{"compound": "PtPdSe2S2", "system": "sheet, +1.6% biaxial strain in its plane", "method": "DFT (PBEsol)", "ionization energy [eV]": 5.5}
{"compound": "BiAsSeTe2", "system": "2D sheet", "method": "DFT (r2SCAN)", "ionization energy [eV]": 5.2}
{"compound": "In2Ga2Se3Te", "system": "2D sheet, +1.5% biaxial strain in its plane", "method": "DFT (PBE)", "remark": "doubtful", "ionization energy [eV]": 5.4}
{"compound": "Ga6TeS2Se3", "system": "2D sheet", "method": "DFT (r2SCAN)", "remark": "doubtful", "ionization energy [eV]": 6.0}